First-principles data

At the rev-vdW-DF2//r²SCAN+rVV10 level, the reaction Ru(EtCp)(dmpd) → C14H19Ru* + H* (by C-H scission; Ru(EtCp)(dmpd) = (2,4-dimethylpentadienyl)(ethylcyclopentadienyl)ruthenium) at a full inhibitor layer of butanethiol (bound by BuSH → C4H9S* + ½ H2; 5.7 per nm²), less one molecule per cell, on clean (0001) surface of ruthenium (slab cell with a surface area of 1.57 nm²) (remark: not checked against measurements; a higher saddle may lie on the way) shows a saddle-point energy relative to the isolated reactants of 2.22 eV, an energy barrier with respect to the adsorbed state of 2.78 eV and a transition-state destabilization by the inhibitor (positive if raised), inhibited minus uninhibited surface at their respective best sites of 3.39 eV.

At the PBE0-D3(BJ) on r²SCAN+rVV10 geometries level, the reaction Si-C + CH3OH → Si-OCH3 + H-C of one molecule with one Si-C bond in hydrogenated amorphous silicon carbonitride (SiCN:H) with 39% H (modelled as Si36N22C28H54) (at one 1.92 Å bond picked for a low transition state, with the attacked Si bonded to 2 N and 2 C, and the leaving C to 1 H and 3 Si at angles of 93°, 102° and 146° to the bond) (remark: barely checked against measurements; the glass is a bond-switching model; probably about 0.2 eV too low, to judge by coupled cluster on molecules) shows an E(TS) − E(free molecule) − E(empty glass) of 0.40 eV and a barrier height from the molecule's lowest-energy configuration adjacent to the bond of 0.97 eV.

According to optB88-vdW//r²SCAN+rVV10, the reaction O-H* + Mo(NMe2)4 → O-Mo(NMe2)3* + HNMe2 (Mo(NMe2)4 = tetrakis(dimethylamido)molybdenum) at a full inhibitor layer of acetic acid (bound by AcOH + OH* → C2H3O2* + H2O; 3.4 per nm²) on amorphous SiO2 with 4.1 OH per nm² (1.45 nm² cell) (remark: not checked against measurements; from a constrained structure, not a true saddle; one patch of a glass that a learned potential made; the slab has a lower form) has a saddle-point energy relative to the isolated reactants of 0.03 eV and an energy barrier with respect to the adsorbed state of 1.03 eV.

At the r²SCAN+rVV10 level, the reaction Hf(NMe2)4 → Hf(NMe2)3* + NMe2* (Hf(NMe2)4 = tetrakis(dimethylamido)hafnium) at a full inhibitor layer of methanethiol (bound by MeSH → CH3S* + ½ H2; 8.1 per nm²) on clean (110) surface of tungsten (slab cell with a surface area of 1.48 nm²) (remark: not checked against measurements; from a constrained structure, not a true saddle) shows a saddle-point energy relative to the isolated reactants of 4.66 eV, an energy barrier with respect to the adsorbed state of 5.46 eV and a transition-state destabilization by the inhibitor (positive if raised), inhibited minus uninhibited surface at their respective best sites of 8.25 eV.

At the optB88-vdW//r²SCAN+rVV10 level, the reaction O-H* + MoOCl4 → O-MoOCl3* + HCl at a full inhibitor layer of (dimethylamino)trimethylsilane (bound by SiMe3(NMe2) + H* → SiC3H9* + C2H7N; 2.7 per nm²), less one molecule per cell, on amorphous Al2O3 with 7.2 OH per nm² (1.11 nm² cell) (remark: not checked against measurements; one patch of a glass that a learned potential made; the slab has a lower form) shows a saddle-point energy relative to the isolated reactants of -0.83 eV, an energy barrier with respect to the adsorbed state of 0.19 eV, a transition-state destabilization by the inhibitor (positive if raised), inhibited minus uninhibited surface at their respective best sites of 0.37 eV, a reaction energy with the products still adsorbed, referenced to the separated reactants of -1.58 eV and a reaction energy from the separated reactants to the separated products of -1.32 eV.

According to HSE06-D3(BJ)//r²SCAN+rVV10, the reaction O-H* + Hf(NMe2)4 → O-Hf(NMe2)3* + HNMe2 (Hf(NMe2)4 = tetrakis(dimethylamido)hafnium) at a full inhibitor layer of aniline (bound by aniline + OH* → C6H6N* + H2O; 2.3 per nm²), less one molecule per cell, on hydroxylated monoclinic ZrO2(-111), with 4.5 bridging OH per nm² (1.33 nm² cell) (remark: not checked against measurements; other bonds change too) has a saddle-point energy relative to the isolated reactants of -2.25 eV, a transition-state destabilization by the inhibitor (positive if raised), inhibited minus uninhibited surface at their respective best sites of 0.45 eV, a reaction energy with the products still adsorbed, referenced to the separated reactants of -2.31 eV and a reaction energy from the separated reactants to the separated products of -2.56 eV.

At the r²SCAN+rVV10 level, the reaction Si-C + NH3 → Si-NH2 + H-C of one molecule with one Si-C bond in hydrogenated amorphous silicon carbonitride (SiCN:H) with 21% H (modelled as Si46N32C26H28) (mean over 3 typical bonds) (remark: barely checked against measurements; the glass is a bond-switching model; this glass's gap and easiest reactions may be those of defects; probably about 0.2 eV too low, to judge by coupled cluster on molecules; many such bonds gave no path; at some sites a higher saddle may lie on the way) shows an E(TS) − E(free molecule) − E(empty glass) of 1.96 eV.

At the HSE06-D3(BJ)//r²SCAN+rVV10 level, the reaction Hf(NMe2)4 → HfC8H24N4(H)* (in which the surface's O-H bond parts, with what it took from the surface in brackets; Hf(NMe2)4 = tetrakis(dimethylamido)hafnium) at a full inhibitor layer of (diethylamino)trimethylsilane (bound by SiMe3(NEt2) + H* → SiC3H9* + C4H11N; 2.5 per nm²) on a-HfO₂ slab with 6.7 surface OH per nm² (slab cell with a surface area of 1.19 nm²) (remark: not checked against measurements; one patch of a glass that a learned potential made) shows a saddle-point energy relative to the isolated reactants of -0.55 eV, an energy barrier with respect to the adsorbed state of 0.45 eV and a transition-state destabilization by the inhibitor (positive if raised), inhibited minus uninhibited surface at their respective best sites of 1.92 eV.

At the r²SCAN on r²SCAN+rVV10 geometries level, the reaction Si-H + HF → Si-F + H2 of one molecule with one Si-H bond in a-SiN:H ([H] = 20 at.%, cell composition Si₄₄N₆₂H₂₆) (at one 1.49 Å Si–H bond selected for a low product energy, attacked Si coordinated by 1 H and 3 N, leaving H by 1 Si) (remark: barely checked against measurements; the glass is a bond-switching model; probably about 0.2 eV too low, to judge by coupled cluster on molecules) shows an E(TS) − E(free molecule) − E(empty glass) of 1.02 eV and a barrier height from the molecule's lowest-energy configuration adjacent to the bond of 1.01 eV.

At the r²SCAN on r²SCAN+rVV10 geometries level, the reaction Si-O + HF → Si-F + H-O of one molecule with one Si-O bond in MgSiO₃ in the amorphous state (for cleavage of one typical Si–O bond of length 1.62 Å, Si center bound to 4 O, departing O bound to 1 Si and 2 Mg, angles at O of 98° and 130° to the bond) (remark: barely checked against measurements; a learned potential made the glass; other bonds change too; probably about 0.2 eV too low, to judge by coupled cluster on molecules; the search is unsure in glasses with a metal; the highest of 2 saddles) shows an E(TS) − E(free molecule) − E(empty glass) of 1.53 eV.

According to HSE06-D3(BJ)//r²SCAN+rVV10, the reaction O-H* + Ru(EtCp)2 → O-Ru(EtCp)* + EtCpH (Ru(EtCp)2 = bis(ethylcyclopentadienyl)ruthenium) at a full inhibitor layer of (dimethylamino)trimethylsilane (bound by SiMe3(NMe2) + H* → SiC3H9* + C2H7N; 3.9 per nm²) on a-Ta₂O₅ slab with 4.7 surface OH per nm² (slab cell with a surface area of 1.27 nm²) (remark: not checked against measurements; from a constrained structure, not a true saddle; one patch of a glass that a learned potential made; the slab has a lower form) has a saddle-point energy relative to the isolated reactants of 6.32 eV and a transition-state destabilization by the inhibitor (positive if raised), inhibited minus uninhibited surface at their respective best sites of 6.22 eV.

At the optB88-vdW//r²SCAN+rVV10 level, the reaction O-H* + Ru(tmm)(CO)3 → O-Ru(CO)3(tmm·H)* (Ru(tmm)(CO)3 = tricarbonyl(trimethylenemethane)ruthenium) at a full inhibitor layer of butanethiol (bound by BuSH + OH* → C4H9S* + H2O; 2.7 per nm²), less one molecule per cell, on a-TiO₂ slab with 4.1 surface OH per nm² (slab cell with a surface area of 1.46 nm²) (remark: not checked against measurements; one patch of a glass that a learned potential made) shows a saddle-point energy relative to the isolated reactants of 0.26 eV, an energy barrier with respect to the adsorbed state of 1.05 eV, a transition-state destabilization by the inhibitor (positive if raised), inhibited minus uninhibited surface at their respective best sites of 0.16 eV and a reaction energy with the products still adsorbed, referenced to the separated reactants of -1.10 eV.